Computed values

GGA-PBEsol run on tin grain boundary diffusion in fcc rhodium at the Σ9 (221)[1-10] symmetric tilt GB (remark: the same calculation in r2SCAN missed its lab check) finished: substitutional Sn energy relative to the most stable Sn site there = 0.00 eV, energy of the Sn_Rh–V_Rh pair relative to the most stable Sn state there = 0.49 eV, energy of the Sn interstitial/interstitialcy relative to the lowest-energy Sn configuration there = 2.04 eV
r²SCAN+rVV10 run on polar orthorhombic (Pca21) Hf0.5Zr0.5O2 with Sc on 6.25% of the cation sites and Cl on 3.12% of the anion sites, stress-free, one quasi-random Hf15Zr15Sc2O62Cl2 cell, uniform polarization reversal through the tetragonal structure (remark: not checked against measurements; the tetragonal structure is distorted) finished: energy barrier to polarisation reversal, ΔEb = 86.6 meV per formula unit, energy offset of the reversed-polarization state from the starting state, without dopant migration = 21.7 meV per formula unit, half the switched polarization along c = 51.8 μC cm⁻²
GGA-PBEsol run on isolated Ge atom on Cl–Si(111) with one Cl bonded to every outermost Si atom (remark: the same calculation in r2SCAN+rVV10 missed its lab check on barriers; the adatom is metastable, as it's lower once it enters or rearranges the surface; it may sink or react before it hops) finished: Ea for hopping along the fast-diffusion direction = 0.699 eV
r²SCAN run on amorphous oxide of In and Zn in the atomic ratio 2:1, O atom (bonded to 3 In; 3.56 Å from the defect) at an O vacancy (charge +2; the missing O was bonded to 1 In and 3 Zn; nearest metals Zn at 1.8 Å, Zn at 2.0 Å, In at 2.7 Å, Zn at 2.7 Å and In at 3.3 Å) (remark: not checked against measurements; a learned potential made the glass; without the cell's charged background, about 0.2 eV higher per unit of positive charge; with the core hole its sign may differ) finished: initial-state O 1s core-level binding energy shift relative to the O average in the defect-free film = 0.14 eV, O 1s binding energy shift in the initial-state approximation, relative to the same atom without the defect = 0.38 eV
r²SCAN run on zinc-blende GaAs (F-43m), Mg on Ga's site next to interstitial H, charge 0 (remark: such values missed their lab check; one k-point can split like atoms by about 0.3 eV) finished: defect-induced change in the 3d binding energy of one arsenic atom 2.4 Å from the center of the defect (initial-state model, relative to the perfect crystal) = 0.52 eV, defect-induced change in the 3d binding energy of one arsenic atom 2.6 Å from the center of the defect (initial-state model, relative to the perfect crystal) = -0.45 eV, initial-state As 3d core-level binding-energy shift relative to the perfect crystal, averaged over 2 atoms 2.9 Å from the defect center = -0.49 eV, initial-state As 3d core-level binding-energy shift relative to the perfect crystal, averaged over 2 atoms 4.4 Å from the defect center = 0.05 eV, defect-induced change in the 3d binding energy of one arsenic atom 5.8 Å from the center of the defect (initial-state model, relative to the perfect crystal) = 0.08 eV
HSE06 on r²SCAN geometries run on amorphous-phase Ga2O3, O atom (bonded to 3 Ga; 3.37 Å from the defect) at an O vacancy holding one H (charge -1; as H on metal; the missing O was bonded to 3 Ga; nearest metals Ga at 1.7 Å, Ga at 1.7 Å, Ga at 2.0 Å, Ga at 3.3 Å and Ga at 3.3 Å) (remark: such values missed their lab check; a learned potential made the glass; metals trap two of the electrons) finished: C_Q(¹⁷O) = 6.20 MHz
HSE06 (partly with r²SCAN force constants) + T-matrix and Boltzmann transport run on alpha-gallium nitride, boron at the nitrogen position, 1 × 10²⁰ cm⁻³ defects in the -1 charge state, 1 unpaired electron each, excluding scattering by free carriers (remark: the same calculation in r2SCAN missed its lab check on dopants that give free carriers; the defect's scattering is probably a little low; leaves out scattering by the defect's spin or reorientation; the change in the bonds probably reaches beyond the atoms calculated; from a small supercell, whose images affect the defect strongly) finished: 300 K lattice thermal conductivity k⊥c = 92.9 W/(m K), lattice contribution to the thermal conductivity in the c direction at 300 K = 94.0 W/(m K)
DD-PBE0 on r²SCAN geometries run on added Rh atom in a-Sc2O3, q = 0, ensemble mean over amorphous models, lowest-energy site in each (remark: not checked against measurements; a learned potential made the glass; the glass settled further in some cells) finished: solution energy relative to a free rhodium atom = -2.08 eV
HSE06 on r²SCAN geometries run on amorphous 2:1:3 indium-gallium-zinc oxide, O atom (bonded to 2 In and 1 Ga; to 3 In and 1 Ga without the defect; 2.25 Å from the defect) at an O vacancy (charge +2; the missing O was bonded to 3 In and 1 Zn; nearest metals Zn at 2.1 Å, In at 2.2 Å, In at 2.4 Å, In at 2.6 Å and In at 3.5 Å) (remark: such values missed their lab check; a learned potential made the glass; includes a lasting rearrangement of the glass) finished: C_Q(¹⁷O) = 6.27 MHz
HSE run on ferroelectric orthorhombic hafnium oxide, complex formed by tantalum at the hafnium position and nitrogen at the oxygen position, charge +1, spin 1/2, on the O site with 3 Hf at a mean 2.10 Å, about C1 symmetry, nucleus: O with 3 Hf at 2.03 to 2.16 Å, 2.68 Å from the atom with the most spin (remark: the electron may be partly the host's own) finished: a_iso(¹⁷O) = -11.9 MHz, anisotropic ¹⁷O hyperfine coupling constant b (A∥ = a + 2b) = -6.38 MHz, CQ(¹⁷O) = 1.89 MHz, ηQ = 0.37, local spin population from Voronoi analysis = 0.036 electrons, l = 0 projected spin population in the atom's PAW sphere = 0.002 electrons
HSE run on interface-adjacent O vacancy for o-HfO2(100) on a-Al2O3, depth 4.6 Å in o-HfO2 (from interface 2), 3-fold Hf-coordinated site (remark: one site in one model; a metastable level; this method missed its lab check; includes rebonding) finished: Franck–Condon level for the -1 → -2 charge change, measured up from the VBM of orthorhombic HfO2 = 6.15 eV, E_relax after vertical transition (-1 → -2) = 1.01 eV, Franck–Condon level for the -2 → -1 charge change, measured up from the VBM of orthorhombic HfO2 = 4.17 eV, E_relax after vertical transition (-2 → -1) = 0.97 eV, configuration coordinate displacement ΔQ for the -1/-2 transition = 7.6 amu^½ Å
r²SCAN+rVV10 run on WF6 adsorbed on bare amorphous Al2O3, coverage 0.90 per nm², intact (remark: partly dissociated, with a bond stretched by over 18%; one small patch, and a learned potential made the glass; at best metastable, as a reacted form is lower in r2SCAN+rVV10) finished: net QTAIM charge of the adsorbate = -0.42 e, vacuum level shift ΔE_vac due to adsorption = 0.34 eV
r²SCAN run on In on P's site near the interface of Al2O3 on In-terminated InP(001), 4.7 Å into the InP from interface 2, the lower cation-terminated (001) face of InP against Al2O3, at a site bonded to 4 In (remark: one site in one model; includes a wider rearrangement of the stack; not converged with the cell's size; the same calculation in HSE06 missed its lab check) finished: spacing of the (q/q−1) and (q+1/q) charge transition levels, U_eff = ε(q/q−1) − ε(q+1/q), at q = +3 = 0.17 eV, spacing of the (q/q−1) and (q+1/q) charge transition levels, U_eff = ε(q/q−1) − ε(q+1/q), at q = +2 = -0.02 eV
HSE run on Ge on Si's site near the interface of HfO2/SiO2 on Si(001), 0.7 Å into the amorphous SiO2 from interface 2, the first interface of SiO2 with HfO2, at a site bonded to 4 O (remark: one site in one model) finished: net spin moment of the cell at charge -2 = 0.00 μ_B, shortest bond distance from the Ge atom, to a neighbouring O, charge state -2 = 1.847 Å, IAO charge of the Ge atom, charge state -2 = 0.86 e
DD-RSH-CAM run on rhombohedral lanthanum aluminate, lithium at the aluminum position (remark: a further charge may be stable) finished: most positive thermodynamically stable charge state = 2 e, lowest stable net charge = -2 e
GGA-PBEsol run on diffusion of gallium in bulk ruthenium (remark: the same calculation in r2SCAN missed its lab check) finished: Arrhenius activation energy for diffusion, including any point-defect formation term = 4.94 eV
ωB97X-D3(BJ) run on abstraction Ta(CH3O)5(g) + OH(g) → Ta(CH3O)4(HCHO)(g) + H2O(g) finished: ΔS of reaction at 1 bar and 298 K = 12.7 J/(mol K), zero-point energy difference (products minus reactants) = -4.6 kJ/mol
r²SCAN+rVV10 run on unsupported (001) nanosheet comprising 6 cationic layers of m-Hf0.5Zr0.5O2 (P21/c), Hf and Zr in alternate planes, 2×1 cell, bare, doped with 2 Sc for Hf and 1 O vacancy per 53 Å² cell, dopants in the outermost cation layer at the face with the lower vacuum level before doping (remark: not checked against measurements) finished: ECN_av(Sc) = 4.1, mean scandium bond length ⟨d⟩ = 1.998 Å, mean net atomic charge of Sc from Bader analysis = 2.04 e, minimum distance between scandium atoms = 3.77 Å, minimum distance between Sc and the oxygen vacancy = 2.38 Å, average change in bond vectors far from the dopants = 0.01 Å
rev-vdW-DF2 on r²SCAN+rVV10 geometries run on vitreous HfSiO4, reaction Si-O + CH3OH → Si-OCH3 + H-O of one molecule with one Si-O bond, site selected as typical, Si–O distance 1.62 Å, first shell of 4 O for the attacked Si and 2 Si for the leaving O, Si–O–Si = 133° (remark: not checked against measurements; a learned potential made the glass; the search is unsure in glasses with a metal) finished: E(pre-reaction complex) − E(empty glass) − E(free molecule) = 1.24 eV
DD-r²SCAN run on 4H-silicon carbide, complex formed by the fluorine interstitial and vanadium at the silicon position, most favourable atomic arrangement for each defect charge (remark: not checked against measurements) finished: trap level Et − Ev (0/−) = 1.51 eV, pressure coefficient of ε(0/-1) − EV = 12 meV/GPa, pressure coefficient of the energy separation from the (0/-1) level up to the CBM = -9 meV/GPa
GGA-PBEsol run on θ-tantalum nitride, vacancy-assisted diffusion of substitutional palladium on tantalum sites, path: the lowest for long-range travel within one plane (remark: a rival form or path lies close; not checked against measurements) finished: migration volume ΔVm = ∂Em/∂P = 3.0 Å³, rate of change of the diffusion barrier with equibiaxial tensile strain in the (001) plane = -154 meV/%, lowest (signed) strain coefficient of the migration energy among orientations, under uniaxial tension along [100] = -99 meV/%, upper limit over orientations of the slope of hopping barrier versus tensile strain, uniaxial loading along [100] = 35 meV/%
PBE0-D3(BJ)/SMD//B3LYP-D4 with no outer waters run on complexation equilibrium [Co(H2O)6]²⁺ + C5HF6O2⁻ ⇌ [Co(C5HF6O2)(H2O)4]⁺ + 2 H2O in water, ligand, in any protonation state: hexafluoroacetylacetonate (remark: the same calculation in ωB97M-V/SMD missed its lab check; the method's mean absolute error on like measurements is 10.0 log units) finished: binding constant expressed as log10 K at 25 °C = 7.3
rev-vdW-DF2//r²SCAN+rVV10 run on amorphous form of AlOF, ligand transfer F* + GeCl4 → Cl* + GeFCl3, which hands Cl to a top Al atom (originally bonded to 4 F and 2 O), 1.39 nm² slab cell (remark: not checked against measurements; one site of one small amorphous model; the starting site has a lower form) finished: reactant adsorption energy before reaction (negative means binding) = -0.41 eV, ΔEr from isolated reactants to desorbed products = 0.44 eV, energy change from the separated reactants to the products as adsorbed, desorption not included = -0.37 eV, desorption energy of the product molecule = 0.81 eV
DD-r²SCAN run on diamond-cubic Ge (Fd-3m), Se on Ge's site, in its lowest form at each charge finished: trap level Et − Ev (+/0) = 0.40 eV, pressure coefficient of ε(+1/0) − EV = 24 meV/GPa, pressure coefficient of the energy separation from the (+1/0) level up to the CBM = 25 meV/GPa; vs lab value: Ge (Fd-3m): defect level below the conduction band = 0.3 eV (for Se, donor)
LAK on r²SCAN geometries run on amorphous oxide of In and Zn in the atomic ratio 1:3, O atom (bonded to 2 In and 2 Zn; 2.76 Å from the defect) at an O vacancy holding two H (charge +2; as one H on metal and a hydroxyl; the missing O was bonded to 1 In and 3 Zn; nearest metals In at 1.9 Å, Zn at 2.2 Å, Zn at 2.2 Å, Zn at 2.3 Å and In at 3.3 Å) (remark: such values missed their lab check; a learned potential made the glass) finished: C_Q(¹⁷O) = -2.19 MHz
r²SCAN+rVV10 run on ferroelectric Pca2_1 Hf0.5Zr0.5O2(001) film sandwiched between Mo(110) electrodes under short-circuit conditions, thickness 8 cation layers, ordered alloy, bcc-Mo strained to the film's in-plane lattice, single domain, abrupt interfaces, cubic fluorite as the polarization reference, top interface enriched by 1/2 O per outermost cation, polarization pointing up (remark: not checked against measurements) finished: change in electron barrier height at the top interface relative to the stoichiometric interface = 0.05 eV
HSE run on Si dangling bond (backed by three O) with added Cl near the interface of SiO2 on Si0.5Ge0.5(001) strained to Si, 3.2 angstroms inside the SiO2 (amorphous) from interface 2 (remark: one site in one model; the site was built around H, so may be tight; a lower structure may be missing; not checked against measurements) finished: binding energy of Cl relative to a free Cl atom (positive if bound), charge state 0 before and after binding = 4.93 eV, energy released on binding a free Cl atom when EF lies at the top of the Si0.5Ge0.5 valence band = 4.93 eV, Cl binding energy relative to the gas-phase atom (positive when bound, EF midway between the VBM and CBM of Si0.5Ge0.5) = 4.93 eV, E_bind(Cl) (isolated-atom reference, exothermic positive, EF = E_CBM of Si0.5Ge0.5) = 4.93 eV
GGA-PBEsol run on one W adatom on the Ti(0001) surface biaxially compressed by 1.5% (remark: the program warned about an electronic state; functionals disagree on its spin) finished: shortest distance to an Ti atom at the transition state of the lowest-barrier hop = 2.28 Å, adatom z coordinate at the saddle point of the easiest hop, with the clean surface's topmost atom at z = 0 = 1.57 Å, size of the adatom's Hirshfeld spin moment at the activated state of the easiest hop = 0.00 μ_B
HSE run on wurtzite zinc oxide, complex formed by sodium at the zinc position and lithium at the zinc position, most favourable atomic arrangement for each defect charge (remark: the pair may not be bound; its two charges lie on unlike sites or axes; not checked against measurements) finished: trap level Et − Ev (−/2−) = 1.09 eV, pressure coefficient of ε(-1/-2) − EV = -7 meV/GPa, pressure coefficient of the energy separation from the (-1/-2) level up to the CBM = 23 meV/GPa
r²SCAN run on amorphous oxide of Ga and Zn in the atomic ratio 5:1, O atom (bonded to 2 Ga and 1 Zn; 3.44 Å from the defect) at two interstitial H from a split H2 (charge 0; as one H on metal and a hydroxyl; the metals nearest to either H are Ga at 1.6 Å, Ga at 2.4 Å, Ga at 2.5 Å, Zn at 2.8 Å and Ga at 3.0 Å) (remark: not checked against measurements; a learned potential made the glass; with the core hole its sign may differ) finished: initial-state O 1s core-level binding energy shift relative to the O average in the defect-free film = 0.75 eV, O 1s binding energy shift in the initial-state approximation, relative to the same atom without the defect = 0.40 eV
r²SCAN run on h-boron nitride (P63/mmc), complex formed by a nitrogen vacancy defect and beryllium at the boron position, at the measured lattice, charge +2, atom: B with 2 N at 1.33 to 1.34 Å, 1.9 Å from the defect finished: B Bader charge q (ground state) = 2.14 e, Δq_Bader(B) relative to the pristine bulk = -0.08 e
rev-vdW-DF2//r²SCAN+rVV10 run on (0001) LaF3 surface, reaction La* + 3 F* + Htfac(g) → La vacancy + LaF2(tfac)(g) + HF(g) (tfac = trifluoroacetylacetonate) at a top La atom (originally bonded to 9 F), 1.33 nm² slab cell (remark: r2SCAN+rVV10 missed its lab check on which materials etch) finished: overall reaction energy, normalized per atom removed = 4.97 eV